Formula & Symmetry & Case & Functional & Remark & Result \\
\hline
bare (110) surface of RuAl & - & ordered monolayer of C6H6O (R-OH → RO* + ½ H2, R = phenyl) & optB88-vdW on rev-vdW-DF2 geometries & not checked against measurements; r2SCAN+rVV10's magnetism here may be an artefact; a small difference, which magnifies errors; at one density or more, a ring has leant over, and binds through its carbons & reaction energy per added molecule (on going from 3.19 to 3.99 per nm², negative if favourable) -1.0 eV \\
diffusion of the pair of substitutional Al and a vacancy on Hf sites in bulk monoclinic HfO2 & - & charge -5 & DFT-PBEsol & the same calculation in r2SCAN missed its lab check; no finite-size charge correction & migration barrier 2.97 eV \\
conversion of surface-bound Al(CH$_3$)$_3$Cl and Rh(CO)$_2$ into surface-bound Al(CH$_3$)$_2$Cl and Rh(CH$_3$)(CO)$_2$ on Rh(100) & - & - & harmonic transition-state theory on RPBE//rev-vdW-DF2 & the path may rise further; a lower minimum lies just before the saddle; only an estimate, as no saddle converged; further bonds break past the saddle & log10 of the forward rate constant in s⁻¹ (200 °C, per site at unit coverages) 4.1; log10 of the forward rate constant in s⁻¹ (300 °C, per site at unit coverages) 5.5; log10 of the forward rate constant in s⁻¹ (400 °C, per site at unit coverages) 6.4 \\
first intermediate of oxidative wet etching of InP by H$_2$O$_2$, modelled as aqueous oxidation of the In-P bond of the cluster In(OH)$_2$(H$_2$O)-PH$_2$ & - & 2 further explicit waters, etchant at 1 mol/L, multistep oxidation; at this point: with the bond whole and no new group other than water on the metal after the oxidant has split & ωB97M-V/SMD//B3LYP-D4 & - & In-P Wiberg bond order (bond to the leaving group) 0.69; intrinsic atomic orbital charge on the central In 1.38 e; intrinsic atomic orbital charge on the leaving P 0.87 e \\
N2 adsorbed on Mo(110) precovered with 2.9 (CH3)3CN per nm² & - & 1.75 nm² cell & rev-vdW-DF2 & - & net Bader charge on the adsorbate -1.46 e; work function change on adsorption 0.02 eV; highest harmonic wavenumber of the adsorbate 1106 cm-1 \\
Si(111) with each top Si singly capped by OH, 2.6 OH per nm² of which are replaced by Cl & - & reaction OH(surface) + HCl(g) → Cl(surface) + H2O(g), 1.15 nm^2 surface supercell & r2SCAN+rVV10 & this method missed its lab check on metals & mean reaction energy (from zero up to this coverage) -0.19 eV; mean reaction energy (from 0.9 per nm² up to this coverage) -0.18 eV \\
a-InZnO (In:Zn = 1:2) & - & Zn atom (with a share of the trapped electrons; neighbours O at 1.99, 2.00 and 2.44 Å; nearest metal Zn at 2.41 Å; 1.46 Å from the defect) at an O vacancy with one H 2.9 Å away (charge -1; as H on metal; the missing O was bonded to 1 In and 3 Zn; the metals nearest to the vacant site are Zn at 1.5 Å, Zn at 1.6 Å, Zn at 1.9 Å, In at 2.7 Å and In at 2.9 Å) & HSE06 ΔSCF on r2SCAN geometries & not checked against measurements; a learned potential made the glass; metals trap two of the electrons, and in HSE06 such forms are almost never as stable as charge +1; without the cell's charged background, about 0.2 eV higher per unit of positive charge & core-level Zn 2p binding-energy shift (relative to its element's mean in the defect-free film) 0.77 eV \\
the aqueous cleavage of the Si-Si bond of Si(SiH3)2F-SiH3 (a cluster model of silicon) by water (helped by NH3) & - & 3 further explicit waters, etchant at 1 mol/L, associative path & ωB97M-V/C-PCM//B3LYP-D4 & this method missed its lab check & Gibbs energy of the reactant complex relative to the separated reactants (25 °C) 22.8 kJ/mol; Gibbs energy of the first transition state relative to the separated reactants (Si-O forms and H transfer, 25 °C) 33.1 kJ/mol; Gibbs energy of the first intermediate relative to the separated reactants (adduct, 25 °C) 25.0 kJ/mol; Gibbs energy of the second transition state relative to the separated reactants (Si-Si breaks, 25 °C) 50.3 kJ/mol; Gibbs energy of the second intermediate relative to the separated reactants (with the bond broken and a new group on the center, 25 °C) 48.3 kJ/mol; Gibbs energy of the product complex relative to the separated reactants (25 °C) -73.6 kJ/mol \\
bare AlAs(110) & - & reaction As4(g) → As4* (adsorption of a growth species), slab area 1.36 nm² per cell & r2SCAN+rVV10 & its k-points omit Γ, so the gap may be too wide & highest occupied level of the slab (before adsorption, relative to vacuum) -5.81 eV; lowest unoccupied level of the slab (before adsorption, relative to vacuum) -3.96 eV; highest occupied level of the slab (with the molecule adsorbed, relative to vacuum) -5.29 eV; lowest unoccupied level of the slab (with the molecule adsorbed, relative to vacuum) -3.51 eV \\
monoclinic zirconia & P2$_1$/c & argon at an interstitial site ($\mathrm{Ar_{i}}$) & DFT-HSE06 & this charge state isn't settled & distance from the Ar atom to its nearest neighbour, Zr (charge +4) 2.56 Å \\
OH-terminated bixbyite In$_2$O$_3$(111) with a bridging OH density of 3.4 nm⁻² & - & surface O atom (bonded to In, and to Ta of the adsorbate; 0.3 Å above the adsorbate-free surface's top heavy atom) beside the adsorbed product of the step O-H* + Ta(NMe2)5 → O-Ta(NMe2)4* + HNMe2, adsorption density 0.56 nm⁻² & r2SCAN ΔSCF on r2SCAN+rVV10 geometries & its lab check passed, but had no case like this; the product may have lower forms & core-level O 1s binding energy (from the vacuum level of the adsorbate-free surface, calibrated to one measured line) 534.45 eV; core-level O 1s binding-energy shift (relative to the substrate's own line) 0.58 eV; initial-state part of the O 1s shift (relative to the substrate's own line) 0.40 eV; final-state (screening) part of the O 1s shift (relative to the substrate's own line) 0.18 eV \\
the reaction CoH(PF3)4(g) + 2 O2(g) → Co(s) + 4 POF3(g) + 1/2 H2(g) & - & - & optB88-vdW//rev-vdW-DF2 & this method missed its lab check, putting depositions too far uphill & electronic reaction energy -9.01 eV; reaction free energy with each gas at 1 bar (200 °C) -9.88 eV; reaction free energy with each gas at 1 bar (300 °C) -10.05 eV; reaction free energy with each gas at 1 bar (400 °C) -10.21 eV \\
the reaction Si3H8* → SiH3SiHSiH3* + H* on Si-terminated IrSi(011) (axes b < a < c) precovered with 5.1 F per nm² & - & 1.57 nm² cell & r2SCAN+rVV10//rev-vdW-DF2 & the same calculation in rev-vdW-DF2 missed its lab check on clean surfaces' barriers; an adsorbed state may be short-lived; it may split as it lands; the saddle is mainly another motion than the bond's breaking & activation barrier from the adsorbed reactant 0.01 eV \\
tantalum & Im$\bar{3}$m & substitutional Au on the Ta site at the 1/2⟨111⟩ screw dislocation, 1/2⟨111⟩ dislocation, line along ⟨111⟩, one defect every 8.5 Å along the dislocation & DFT-PBEsol & the same calculation in r2SCAN missed its lab check; only the best place tried, as it's hardly bound or is repelled & binding energy to the dislocation (positive if they attract) -0.10 eV \\
clean (10$\bar{1}$0) surface of AlN & - & O atom (in C12H10Co2O6; bonded to C; 2.8 Å above the adsorbate-free surface's top heavy atom) of reacted dicobalt hexacarbonyl tert-butylacetylene (rearranged), adsorption density 0.59 nm⁻² & HSE06 ΔSCF on r2SCAN+rVV10 geometries & its lab check passed, but had no case like this; other products may be lower; less sure, as electrons probably drifted into a level that the hole pulls down & core-level O 1s binding energy (from the vacuum level of the adsorbate-free surface, calibrated to one measured line) 538.42 eV \\
amorphous TiB$_2$ with one Ti atom replaced by Ag & - & site-averaged & RPBE on r2SCAN geometries & not checked against measurements; a learned potential made the glass; sites were chosen for an easy hop of the host's atom & barrier to hop into a neighbouring Ti vacancy 0.72 eV \\
gaseous Co(NH2)(chd) & - & name: amido(1,3-cyclohexadiene)cobalt & G0W0@ωB97X-D3(BJ)//ωB97X-D3(BJ) & not checked against measurements; a ground state's spin is unsure & binding energy of occupied level 13 (counted from the highest, with levels of like energy grouped) 11.1 eV; binding energy of occupied level 14 (counted from the highest, with levels of like energy grouped) 11.4 eV; binding energy of occupied level 15 (counted from the highest, with levels of like energy grouped) 11.8 eV; binding energy of occupied level 16 (counted from the highest, with levels of like energy grouped) 11.9 eV; binding energy of occupied level 17 (counted from the highest, with levels of like energy grouped) 11.9 eV; binding energy of occupied level 18 (counted from the highest, with levels of like energy grouped) 12.1 eV \\
zinc-blende gallium phosphide & F$\bar{4}$3m & tin interstitial migration, path: the lowest for long-range travel, charge +2 & DFT-r2SCAN & a rival form or path lies close; not checked against measurements & migration volume (positive if pressure raises the barrier) -0.5 Å³; slope of the migration barrier with tensile biaxial strain in the (001) plane (minimum over orientations) -19 meV/%; slope of the migration barrier with tensile biaxial strain in the (001) plane (maximum over orientations) 48 meV/%; slope of the migration barrier with tensile strain under uniaxial stress along [110] (minimum over orientations) -16 meV/%; slope of the migration barrier with tensile strain under uniaxial stress along [110] (maximum over orientations) 45 meV/% \\
reaction RuOF$_4$ + (CH$_3$)$_3$CNH$_2$ → RuO((CH$_3$)$_3$CNH)F$_3$ + HF in the gas phase & - & - & transition-state theory with Eckart tunneling on PW6B95-D3(BJ)//ωB97X-D3(BJ) & the same calculation in ωB97M-V missed its lab check on rates; overstated, as the saddle lies below the reactants & log10 of the rate constant in cm³ molecule⁻¹ s⁻¹ (100 °C, high-pressure limit) -9.6; log10 of the rate constant in cm³ molecule⁻¹ s⁻¹ (200 °C, high-pressure limit) -10.2; log10 of the rate constant in cm³ molecule⁻¹ s⁻¹ (300 °C, high-pressure limit) -11.0; log10 of the rate constant in cm³ molecule⁻¹ s⁻¹ (400 °C, high-pressure limit) -11.5 \\
amorphous InGaZnO$_4$ & - & O atom (neighbours Ga at 1.82 Å (which has 4 O), Ga at 1.86 Å (4 O), In at 2.23 Å (6 O); 2.54 Å from the defect) at an O vacancy with one H 2.3 Å away (charge +1; as H on metal; the missing O was bonded to 1 In, 1 Ga and 2 Zn; the metals nearest to the vacant site are Ga at 2.0 Å, Zn at 2.2 Å, Zn at 2.4 Å, In at 3.0 Å and Ga at 3.1 Å) & LAK on r2SCAN geometries & such values missed their lab check; a learned potential made the glass & quadrupole coupling C_Q of ¹⁷O 4.91 MHz; field-gradient asymmetry η 0.56 \\
RbNbO$_3$ perovskite & - & stress-free, space group Amm2, pseudocubic axes a ≤ b ≤ c & PBEsol on r2SCAN+rVV10 geometries & not checked against measurements; the perovskite cell is probably only metastable; one mode may be slightly unstable & mean Born effective charge of O along a -3.28 e; mean Born effective charge of O along b -2.65 e; mean Born effective charge of O along c -2.65 e \\
otherwise H-covered cubic SiC(001)-2×1 (3C polytype) & - & reaction SiH3* → SiH2* + H* (decomposition of an adsorbed fragment; the group's H moves to a surface Si atom that is bonded to its site) at the two atoms of one dimer (Si-SiH3 and bare Si), periodic surface cell, 1.52 nm² & ωB97M-V//r2SCAN+rVV10 & not checked against measurements & reaction energy 0.03 eV \\
three-step thermal Ni ALD on Ni(111) with Ni(iPr-dad)2 as the precursor, then O$_2$, then CH$_3$OH as co-reactants & - & doses: 10 Pa for 2 s then 100 Pa for 10 s then 100 Pa for 10 s, with 5 s purges, iPr-dad: 1,4-diisopropyl-1,4-diazabutadiene & a mean-field microkinetic model on r2SCAN+rVV10//rev-vdW-DF2 (worse than guessing on published processes) & this model missed its lab check; the model has no sink for the precursor's carbon, so any that stays limits growth; saturation is unsure, as dense layers rebuild the surface & lowest temperature of the ALD window (scanned from 50 to 400 °C) 275 °C \\
2H-tungsten diselenide & P6$_3$/mmc & vacancy–oxygen defect pair ($\mathrm{V_{Se}}$–$\mathrm{O_{Se}}$), 2H polytype, at the measured lattice, charge 0, C3v symmetry, local vibrational mode: the 2nd highest of 2, 2-fold degenerate & DFT-HSE06 & - & harmonic wavenumber 505 cm-1 \\
α-cristobalite SiO$_2$(101) surface with 4.9 single silanols/nm² & - & etch step H(g) → H (on the site's own Si), with the surface's Si-C parted (the first reaction of H• near the Si-O back bond of (*CH2)2(*O)SiF; CH2 in place of two of the site's O neighbours), supercell cross-section 1.63 nm² & transition-state theory on rev-vdW-DF2//r2SCAN+rVV10 & r2SCAN+rVV10 missed its lab check on barriers; another bond may react more easily; semilocal DFT tends to lower or remove radicals' barriers & log10 of the rate of crossing the barrier in s⁻¹ (from the gas at 1 Torr, per free site, 25 °C) -4.5; log10 of the rate of crossing the barrier in s⁻¹ (from the gas at 1 Torr, per free site, 250 °C) -0.6; log10 of the rate of crossing the barrier in s⁻¹ (from the gas at 1 Torr, per free site, 600 °C) 1.5; log10 of the rate constant of crossing the barrier in s⁻¹ (from the adsorbed state, 25 °C) 0.4 \\
gaseous Co(CO)2(NO)(NCMe) & - & name: (acetonitrile)dicarbonyl(nitrosyl)cobalt & r2SCAN-D4//ωB97X-D3(BJ) & not checked against measurements; the ion may have a lower form & adiabatic electron affinity (the anion is in loosely held pieces) 1.36 eV \\
Mo_Ta defect at a depth of 3.7 Å in N-terminated ε-TaN(10$\bar{1}$1) & - & - & BEEF-vdW on rescaled rev-vdW-DF2 geometries & the same calculation in rev-vdW-DF2 missed its lab check on pure metals & substitution energy (Mo taken from solid Mo, Ta returned to solid Ta) 2.01 eV \\
the reaction SiHCl3* → SiCl3* + H* on Ni/Si-terminated NiSi(010) (axes b < a < c) & - & - & harmonic transition-state theory on r2SCAN+rVV10//rev-vdW-DF2 & the same calculation in rev-vdW-DF2 missed its lab check on barriers & log10 of the forward rate constant in s⁻¹ (200 °C) 12.4; log10 of the forward rate constant in s⁻¹ (300 °C) 12.4; log10 of the forward rate constant in s⁻¹ (400 °C) 12.4; log10 of the backward rate constant in s⁻¹ (300 °C, per site at unit coverages) 6.9; log10 of the reaction probability per collision from the gas (300 °C) 0.0 \\
the reaction CH2C(OH)CHCO* → CH2C(O)CHCO* + H* on Pt(111) & - & - & RPBE//rev-vdW-DF2 & not checked against measurements & reaction energy (each species adsorbed separately) 0.30 eV \\
(0001) surface of β-Si$_3$N$_4$ terminated by Cl (6.0 nm⁻²) and NH (6.0 nm⁻²) & - & etch step (*N)2(*NH)SiCl + HF(g) + H2O(g) → (*N)2(*NH)SiF + HCl(g) + H2O(g) (HF replacing Cl, with H2O as the proton's relay), supercell cross-section 1.50 nm² & rev-vdW-DF2//r2SCAN+rVV10 & r2SCAN+rVV10 missed its lab check on barriers & activation barrier (from the adsorbed state) 1.26 eV; transition-state energy (relative to the separated reactants) 0.61 eV; reverse barrier (from the adsorbed products) 1.78 eV; overall barrier (largest rise from any state to a later one, desorption included) 1.26 eV \\
Ni(tmeda)Cl$_2$ + Cl → Ni(CH$_3$N(CH$_3$)CH$_2$CHN(CH$_3$)CH$_3$)Cl$_2$ + HCl in the gas phase & - & tmeda: tetramethylethylenediamine & transition-state theory with Eckart tunneling on PBE0-D3(BJ)//ωB97X-D3(BJ) & not checked against measurements; spin-contaminated; part of the path wasn't followed, so the barrier may be higher; overstated, as the saddle lies below the reactants & log10 of the rate constant in cm³ molecule⁻¹ s⁻¹ (100 °C, high-pressure limit) -9.4; log10 of the rate constant in cm³ molecule⁻¹ s⁻¹ (200 °C, high-pressure limit) -9.4; log10 of the rate constant in cm³ molecule⁻¹ s⁻¹ (300 °C, high-pressure limit) -9.3; log10 of the rate constant in cm³ molecule⁻¹ s⁻¹ (400 °C, high-pressure limit) -9.3 \\
AlHI$_2$* → AlI$_2$* + H* on the Al-terminated NiAl(100) surface & - & - & harmonic transition-state theory on r2SCAN+rVV10//rev-vdW-DF2 & the same calculation in rev-vdW-DF2 missed its lab check on barriers & log10 of the forward rate constant in s⁻¹ (200 °C) 8.9; log10 of the forward rate constant in s⁻¹ (300 °C) 9.6; log10 of the forward rate constant in s⁻¹ (400 °C) 10.0; log10 of the reaction probability per collision from the gas (300 °C) 0.0 \\